Calculated properties

According to HSE06 hybrid DFT, the point defect Sb_Bi in anti-Ruddlesden–Popper Ca4Bi2O (1/10 substitution) has a calculated widest gap near the Fermi level of 1.468 eV and a calculated gap between filled and empty levels of 1.468 eV.

According to DFT (PBEsol), the point defect Sc_Ti (q = 0) in Mn4 Sc1 Ti1 (F-43m) (24-atom supercell) has a density of states within about 0.4 eV of the Fermi level of 1.236 states/eV per atom, a spin polarisation near the Fermi level of 14.38 %, a net spin moment of the cell of 4.575 μB and a largest spin moment on one atom of 0.334 μB.

According to DFT (PBEsol), the point defect Hg_Ga in Fe1 Ga1 Mn1 Ni1 (F-43m) (1/8 substitution) has a largest spin moment on one atom of 2.832 μB.

At the HSEsol level, a (010)-oriented Ge1 S3 Sc6 Se2 surface (C2/m) (film 5.6 angstroms in thickness) shows a calculated band gap of 0.0 eV.

At the mBEEF level, Ca2 Se2 Si1 Te2 (Cmmm) (remark: doubtful: the cell and its end members may not have kept one structure) shows an energy of mixing from Ca2SiSe4 and Ca2SiTe4 in the Cmmm structure of 72.25 meV/atom.

At the r2SCAN meta-GGA level, the point defect Al_Zn (site 2 of 5) in Au1 Y2 Zn7 (C222) (1/21 substitution) (remark: doubtful: the k-mesh, or the interpolation on it, may be too coarse) shows a lattice constant a of 5.740 Å, a lattice constant b of 5.757 Å, a lattice constant c of 10.91 Å and a mean distance from the doped site to its 8 nearest neighbours of 2.701 Å.

At the HSE06 hybrid DFT level, Co3 Ge2 Sn1 (P6/mmm) shows a density of states within about 0.4 eV of the Fermi level of 0.200 states/eV per atom.

According to DFT-LDA, the (100) surface of Ni2MnGa (I4/mmm) (5.6 Å film) has a density of states within about 0.2 eV of the Fermi level of 0.718 states/eV per atom, a spin polarisation near the Fermi level of -33.03 % and a largest spin moment on one atom of 3.704 μB.

According to HSE06 hybrid DFT, a (100)-oriented Nb1 Ni4 surface (Imma) (film 7.6 angstroms in thickness) has a density of states within about 0.2 eV of the Fermi level of 0.452 states/eV per atom.

At the r2SCAN meta-GGA level, a (100) surface slab of B1 Mo1 (ca. 8 Å thick) shows a density of states within about 0.2 eV of the Fermi level of 0.589 states/eV per atom.

According to r2SCAN meta-GGA, Hg2 Ir1 Mo2 Ni3 (I4mm) has a density of states within about 0.4 eV of the Fermi level of 0.661 states/eV per atom, a shear modulus (Hill average) of 66.16 GPa, a Young's modulus (Hill average) of 177.4 GPa, an energy of mixing from HgMoIr2 and HgMoNi2 in the P4/mmm structure of -0.388 meV/atom, a Poisson's ratio (Hill average) of 0.341 and a longitudinal speed of sound in a polycrystal of 4.475 km/s.

At the DFT-LDA level, a (11-20)-oriented Al1 C1 Zr2 surface (R-3m) (film 9.9 angstroms in thickness) shows a density of states within about 0.2 eV of the Fermi level of 0.705 states/eV per atom.